{"formula": "NiPt6Al", "sg": "Fm-3m", "xc": "r²SCAN", "largest local moment [μ_B]": 1.21, "magnetization [T]": 0.19, "absolute spin polarisation at the Fermi level [%]": 3, "energy of the lowest non-ferromagnetic order relative to the ferromagnetic state [meV per magnetic atom]": 11}
{"formula": "MnNi2Sn2", "sg": "P-3m1", "xc": "r²SCAN", "largest local moment [μ_B]": 3.97, "magnetization [T]": 0.00, "absolute spin polarisation at the Fermi level [%]": 0.00, "energy of the lowest non-ferromagnetic order relative to the ferromagnetic state [meV per magnetic atom]": -42}
{"formula": "YCu2O4", "sg": "C2/c", "xc": "r²SCAN+U+rVV10", "largest local moment [μ_B]": 0.64, "magnetization [T]": 0.00, "energy of the lowest non-ferromagnetic order relative to the ferromagnetic state [meV per magnetic atom]": -2}
{"formula": "Ni₂TiRe₂TeO₁₄", "sg": "P3̄1c", "xc": "r²SCAN+U+rVV10", "largest local moment [μ_B]": 1.72, "magnetization [T]": 0.00, "energy of the lowest non-ferromagnetic order relative to the ferromagnetic state [meV per magnetic atom]": -1}
{"formula": "Zn₂VF₆", "sg": "P4₂/mnm", "xc": "r²SCAN+U", "remark": "the magnetic order is undecided", "largest local moment [μ_B]": 2.28, "magnetization [T]": 0.33, "energy of the lowest non-ferromagnetic order relative to the ferromagnetic state [meV per magnetic atom]": 0.0}
{"formula": "ordered FeGa₀.₂₅Al₀.₇₅", "sg": "Pmmm", "xc": "r²SCAN", "largest local moment [μ_B]": 2.51, "magnetization [T]": 0.00, "absolute spin polarisation at the Fermi level [%]": 0.00}
{"formula": "MnAl (manganese aluminum)", "sg": "Pmma", "xc": "r²SCAN", "largest local moment [μ_B]": 3.27, "magnetization [T]": 0.00, "absolute spin polarisation at the Fermi level [%]": 0.00, "energy of the lowest non-ferromagnetic order relative to the ferromagnetic state [meV per magnetic atom]": -38, "measured": "MnAl (phase not stated): saturation magnetisation = 0.704 T; MnAl (τ, P4/mmm): ordered moment = 1.94 μB (for Mn)"}
{"formula": "Mg₈V₁₅O₂₉(BO₃)", "sg": "P1", "xc": "r²SCAN+U", "largest local moment [μ_B]": 1.53, "magnetization [T]": 0.00, "energy of the lowest non-ferromagnetic order relative to the ferromagnetic state [meV per magnetic atom]": -22}
{"formula": "Ag7Al7TcHF32", "sg": "P1", "xc": "r²SCAN", "remark": "the magnetic order is undecided", "largest local moment [μ_B]": 1.17, "magnetization [T]": 0.04, "energy of the lowest non-ferromagnetic order relative to the ferromagnetic state [meV per magnetic atom]": 0.0}
{"formula": "KYMnWO6", "sg": "P21", "xc": "HSE", "remark": "the magnetic order is undecided", "largest local moment [μ_B]": 4.06, "magnetization [T]": 0.00}
{"formula": "TiSnVO6", "sg": "P42nm", "xc": "r²SCAN+U", "largest local moment [μ_B]": 0.82, "magnetization [T]": 0.00, "energy of the lowest non-ferromagnetic order relative to the ferromagnetic state [meV per magnetic atom]": -3}
{"formula": "LiMg₇V₁₅PO₃₂", "sg": "P1", "xc": "r²SCAN+U", "largest local moment [μ_B]": 1.85, "magnetization [T]": 0.06, "energy of the lowest non-ferromagnetic order relative to the ferromagnetic state [meV per magnetic atom]": -28}
{"formula": "CuSc7O12", "sg": "R3", "xc": "r²SCAN", "remark": "the magnetic order is undecided", "largest local moment [μ_B]": 1.01, "magnetization [T]": 0.10, "energy of the lowest non-ferromagnetic order relative to the ferromagnetic state [meV per magnetic atom]": 0.0}
{"formula": "Ni(NO3)2", "sg": "I41/a", "xc": "r²SCAN+U", "largest local moment [μ_B]": 1.69, "magnetization [T]": 0.00, "energy of the lowest non-ferromagnetic order relative to the ferromagnetic state [meV per magnetic atom]": -5}
{"formula": "Zn₃Mn₂Ta₆O₂₀", "sg": "P1", "xc": "r²SCAN+U", "largest local moment [μ_B]": 4.18, "magnetization [T]": 0.00, "energy of the lowest non-ferromagnetic order relative to the ferromagnetic state [meV per magnetic atom]": -1}
{"formula": "GdHO (gadolinium oxyhydride)", "sg": "Pnma", "xc": "r²SCAN", "largest local moment [μ_B]": 6.85, "magnetization [T]": 0.00, "energy of the lowest non-ferromagnetic order relative to the ferromagnetic state [meV per magnetic atom]": -7}
{"formula": "LiMg2CoAs2", "sg": "P-4m2", "xc": "r²SCAN+rVV10", "remark": "the magnetic order is undecided", "largest local moment [μ_B]": 1.89, "magnetization [T]": 0.21, "absolute spin polarisation at the Fermi level [%]": 100, "energy of the lowest non-ferromagnetic order relative to the ferromagnetic state [meV per magnetic atom]": 0.7}
{"formula": "ScZrFe₂RuAl", "sg": "Cmc2₁", "xc": "r²SCAN", "largest local moment [μ_B]": 2.51, "magnetization [T]": 0.00, "absolute spin polarisation at the Fermi level [%]": 0.00, "energy of the lowest non-ferromagnetic order relative to the ferromagnetic state [meV per magnetic atom]": -18}
{"formula": "Ni₂MnGa", "sg": "Fm3̄m", "xc": "r²SCAN", "largest local moment [μ_B]": 3.66, "magnetization [T]": 1.16, "absolute spin polarisation at the Fermi level [%]": 58, "energy of the lowest non-ferromagnetic order relative to the ferromagnetic state [meV per magnetic atom]": 41, "measured": "ordered moment = 3.84 μB (L2_1 austenite, for Mn, neutron diffraction), saturation magnetisation = 0.603 T (Heusler, 290 K)"}
{"formula": "Co3OsIr2", "sg": "Amm2", "xc": "r²SCAN", "largest local moment [μ_B]": 1.81, "magnetization [T]": 0.82, "absolute spin polarisation at the Fermi level [%]": 5, "energy of the lowest non-ferromagnetic order relative to the ferromagnetic state [meV per magnetic atom]": 17}
{"formula": "Cs₂MnReN₄", "sg": "Cmc2₁", "xc": "r²SCAN", "largest local moment [μ_B]": 2.93, "magnetization [T]": 0.00, "energy of the lowest non-ferromagnetic order relative to the ferromagnetic state [meV per magnetic atom]": -24}
{"formula": "ZnNi₁₂O₆(OH)₈F₆", "sg": "C2/m", "xc": "r²SCAN+U", "remark": "the magnetic order is undecided", "largest local moment [μ_B]": 1.71, "magnetization [T]": 0.25, "energy of the lowest non-ferromagnetic order relative to the ferromagnetic state [meV per magnetic atom]": -52}
{"formula": "Zr₃Ag₂Zn₂", "sg": "I4/mmm", "xc": "r²SCAN", "remark": "the magnetic order is undecided", "largest local moment [μ_B]": 0.11, "magnetization [T]": 0.03, "absolute spin polarisation at the Fermi level [%]": 1, "energy of the lowest non-ferromagnetic order relative to the ferromagnetic state [meV per magnetic atom]": 1}
{"formula": "Bi5Ru2O12", "sg": "C2/m", "xc": "r²SCAN", "largest local moment [μ_B]": 1.24, "magnetization [T]": 0.00, "energy of the lowest non-ferromagnetic order relative to the ferromagnetic state [meV per magnetic atom]": -76}
{"formula": "KCo₄Ga₅", "sg": "P4/nmm", "xc": "r²SCAN+rVV10", "largest local moment [μ_B]": 1.06, "magnetization [T]": 0.00, "absolute spin polarisation at the Fermi level [%]": 0.00}
{"formula": "Pm₃₁YbN₃₁S", "sg": "P1̄", "xc": "HSEsol", "remark": "4f moments left out; the magnetic order is undecided", "largest local moment [μ_B]": 0.99, "magnetization [T]": 0.01}
{"formula": "Li₁₇MnN₆", "sg": "Pmm2", "xc": "r²SCAN", "remark": "the magnetic order is undecided", "largest local moment [μ_B]": 3.54, "magnetization [T]": 0.18, "absolute spin polarisation at the Fermi level [%]": 63, "energy of the lowest non-ferromagnetic order relative to the ferromagnetic state [meV per magnetic atom]": 1}
{"formula": "Rb₂Ti₃InBi₄", "sg": "R3̄m", "xc": "r²SCAN+rVV10", "remark": "the magnetic order is undecided", "largest local moment [μ_B]": 0.59, "magnetization [T]": 0.08, "absolute spin polarisation at the Fermi level [%]": 30, "energy of the lowest non-ferromagnetic order relative to the ferromagnetic state [meV per magnetic atom]": 1}
{"formula": "Hf₃Co₄Si₄", "sg": "Immm", "xc": "r²SCAN", "largest local moment [μ_B]": 0.56, "magnetization [T]": 0.15, "absolute spin polarisation at the Fermi level [%]": 1, "energy of the lowest non-ferromagnetic order relative to the ferromagnetic state [meV per magnetic atom]": 6}
{"formula": "Mn₃Ni₂Si", "sg": "Fd3̄m", "xc": "r²SCAN", "remark": "the magnetic order is undecided", "largest local moment [μ_B]": 3.75, "magnetization [T]": 0.65, "absolute spin polarisation at the Fermi level [%]": 15, "energy of the lowest non-ferromagnetic order relative to the ferromagnetic state [meV per magnetic atom]": -1}
{"formula": "Cr3O5", "sg": "Cmcm", "xc": "r²SCAN", "largest local moment [μ_B]": 2.20, "magnetization [T]": 1.09, "absolute spin polarisation at the Fermi level [%]": 100, "energy of the lowest non-ferromagnetic order relative to the ferromagnetic state [meV per magnetic atom]": 12}
{"formula": "tetragonal Ba₂YCu₃O₆", "xc": "r²SCAN", "largest local moment [μ_B]": 0.50, "magnetization [T]": 0.00, "energy of the lowest non-ferromagnetic order relative to the ferromagnetic state [meV per magnetic atom]": -62, "measured": "ordered moment = 0.66 μB (for Cu)"}